DFT results

Compound	Space group	System	Method	Remark	Result
(100)-cut slab of B1-MgO (Fm-3m) with 8 cationic layers and vacuum on both sides	-	εxx = εyy = +2%, clean slab	r2SCAN+rVV10	not checked against measurements	E_surf (mean of both faces, relative to the equally strained crystal) 1.37 J m⁻²; energy relative to the bulk rock salt (Fm-3m) phase without strain 211 meV per cation; energy of the equally strained crystal that it was cut from relative to the bulk rock salt (Fm-3m) phase without strain 15.6 meV per cation; vacuum-level difference ΔE_vac between the two sides (absolute value) 0.00 eV
hydroxylated α-Al2O3(0001), with 15.3 bridging OH per nm²	-	reaction O-H* + O-MoF5* → (O)2MoF4* + HF (later ligand exchange; following O-H* + MoF6 → O-MoF5* + HF; the grafted Mo is bonded to one O of the surface), 1.37 nm² cell	ωB97M-V//r2SCAN+rVV10	not checked against measurements	reaction energy including product desorption 1.10 eV; reaction energy to separated products at the most favourable site found 0.55 eV; ΔEr to the adsorbed product state, prior to desorption 0.50 eV; product desorption energy 0.61 eV
amorphous mixed oxide of indium, gallium and zinc in the atomic proportions 1:1:4	-	O atom (bonded to 1 Ga and 2 Zn; to 1 Ga and 3 Zn without the defect; 2.69 Å from the defect) at an O vacancy holding one H (charge +1; as H on metal; the missing O was bonded to 1 In, 1 Ga and 2 Zn; nearest metals Ga at 1.9 Å, Zn at 2.0 Å, In at 2.5 Å, Zn at 2.6 Å and Zn at 3.3 Å)	r2SCAN meta-GGA	such values missed their lab check; a learned potential made the glass; the sign means little, as η is near 1	nuclear quadrupole coupling constant C_Q of ¹⁷O -1.83 MHz; ηQ 0.92
amorphous HfO2 film surface with an areal OH density of 6.7/nm²	-	reaction O-H* + Hf(MeCp)2Me(OMe) → O-Hf(MeCp)2Me* + MeOH (Hf(MeCp)2Me(OMe) = methoxo(methyl)bis(methylcyclopentadienyl)hafnium) at a full inhibitor layer of bis(dimethylamino)dimethylsilane (bound by SiMe2(NMe2)2 + H* → SiC4H12N* + C2H7N; 1.7 per nm²), less one molecule per cell,, 1.19 nm² supercell, gas pressure 10 Pa	transition-state theory on optB88-vdW//r2SCAN+rVV10	not checked against measurements; one patch of a glass that a learned potential made; with estimated vibrations	Arrhenius parameter Ea for the rate constant from the adsorbed state at 250 °C 1.08 eV; base-10 logarithm of the unimolecular rate constant from the adsorbed state in s⁻¹ at 250 °C -0.6; base-10 logarithm of the reactive sticking coefficient, 250 °C -4.0
hydroxylated α-cristobalite SiO2(101) with 4.9 single silanols per nm²	-	reaction O-SiMe2(NMe2)* + H → O-SiMe(NMe2)* + CH4 (ligand's removal by a hydrogen atom; following O-H* + SiMe2(NMe2)2 → O-SiMe2(NMe2)* + HNMe2; the grafted Si is bonded to one O of the surface), surface supercell of 1.63 nm²	rev-vdW-DF2//r2SCAN+rVV10	not checked against measurements	E_ads of the unreacted molecule (negative = bound) -0.05 eV; reaction energy from separated reactants to separated products -0.78 eV; energy of the adsorbed products relative to the separated reactants, before desorption -0.95 eV; product desorption energy 0.17 eV
amorphous mixed oxide of indium, gallium and zinc in the atomic proportions 5:1:3	-	In atom (bonded to 5 O; to 6 O without the defect; 2.70 Å from the defect) at interstitial H (charge -1; as a hydroxyl; nearest metals In at 2.5 Å, In at 2.6 Å, In at 2.6 Å, In at 2.7 Å and Zn at 3.4 Å)	HSE06 on r2SCAN geometries	such values missed their lab check, which had only other elements; a learned potential made the glass; it may ionize in a larger cell; metals trap two of the electrons, and in HSE06 such forms are almost never as stable as charge +1; includes a lasting rearrangement of the glass	nuclear quadrupole interaction constant C_Q(¹¹⁵In) 195 MHz
beryllium-doped tetragonal Hf0.5Zr0.5O2 (space group P42/nmc) with Be on 3.12% of its cation sites and compensating vacancies on 1.56% of its O sites	-	fully relaxed, single Zr16Hf15BeO63 SQS	HSE06 hybrid DFT	not checked against measurements; the tetragonal cell is distorted, and is tetragonal only on average; the cell is held, and may deform if free	average ion-clamped dielectric constant ε∞ 4.50
surface reaction COH_ads → OH_ads + C_ads at the Si-terminated (10-12) surface of NbSi2	-	-	rev-vdW-DF2	-	carbon-oxygen distance in the activated complex (bond being broken) 1.89 Å; magnitude of the imaginary vibrational wavenumber at the saddle point, slab kept rigid 382 cm-1; net adsorbate charge at the transition state from Bader analysis -2.19 e; ZPE(TS) − ZPE(reactant state) -0.04 eV
the gas-phase reaction Zr(NEt2)4 → Zr(NHEt)(NEt2)3 + C2H4	-	-	r2SCAN-D4//PBE0-D3(BJ)	not checked against measurements	enthalpy of activation at 298 K (one step) 249.3 kJ mol⁻¹
WSi2	I4/mmm	point defect O_i	r2SCAN meta-GGA	not checked against measurements	formation energy relative to the most stable O site in the extreme W-rich limit, where a native defect has zero formation energy 1.57 eV; formation energy relative to the most stable O site in the extreme Si-rich limit, where a native defect has zero formation energy 3.51 eV; formation energy above that of the most favorable O site, for chemical potentials at the middle of their allowed range 0.75 eV
0.25 ML O(fcc)/Ir(111)-(2×2)	-	B atom (bonded to O and 3 Ir of the surface) of reacted BH3 (split into B (on Ir and O), 2 × H (on Ir) and OH (with O from the slab, with no bond to the surface)), coverage = 0.98/nm2	RPBE ΔSCF on r2SCAN+rVV10 geometries	its lab check passed, but had no case like this; other products may be lower	B 1s BE (vs. EF, one-point calibration to experiment) 190.07 eV
oxygen vacancy in amorphous indium–gallium oxide (In:Ga atomic ratio 3:1)	-	mean over samples	HSE06 + transition-state theory with r2SCAN prefactors	a learned potential made the glass; not checked against measurements	log10 diffusion coefficient (cm²/s) of the defect with charge +2 at T = 100 °C -20.5; log10 diffusion coefficient (cm²/s) of the defect with charge +2 at T = 200 °C -16.5; log10 diffusion coefficient (cm²/s) of the defect with charge +2 at T = 300 °C -13.8; log10 diffusion coefficient (cm²/s) of the defect with charge +2 at T = 400 °C -12.0
Cu(acac)2 adsorbed on Al-terminated θ-CuAl2(001) precovered with 5.5 C2H5 per nm²	-	1.83 nm² cell, acac: acetylacetonate	RPBE//rev-vdW-DF2	a rough estimate, and no saddle	adlayer penetration energy, referenced to the gas-phase molecule 0.71 eV
gas-phase dissociative electron attachment e⁻ + C2HF3 → CF2=CH⁻ + F	-	parent molecule: trifluoroethylene	r2SCAN-D4//ωB97X-D3(BJ)	not checked against measurements	thermodynamic energy threshold E_thr at 0 K 3.27 eV
a-Si3N4 slab terminated by NH2 (4.3 nm⁻²) and NH (4.3 nm⁻²)	-	reaction Mo(CO)6 → Mo(CO)5* + CO at a full inhibitor layer of benzotriazole (bound by benzotriazole + NH2* → C6H4N3* + NH3; 3.4 per nm²), less one molecule per cell,, 1.16 nm² supercell, gas pressure 10 Pa	transition-state theory on rev-vdW-DF2//r2SCAN+rVV10	not checked against measurements; its edge-sharing tetrahedra may be unusually reactive; one patch of a glass that a learned potential made; the slab has a lower form; with estimated vibrations	lg(r_net / s⁻¹) per site, competing pathways excluded, T = 150 °C -14.8; lg(r_net / s⁻¹) per site, competing pathways excluded, T = 250 °C -12.2; lg(r_net / s⁻¹) per site, competing pathways excluded, T = 350 °C -10.4
TiCl4 on Si0.5Ge0.5(100) whose Si–Ge dimers carry OH on Si and H on Ge, alternating sides along the row	-	undissociated, 0.82 molecules/nm²	r2SCAN+rVV10	one random arrangement of the alloy	net Bader charge of the adsorbate -0.09 e; vacuum energy level shift on adsorption 0.68 eV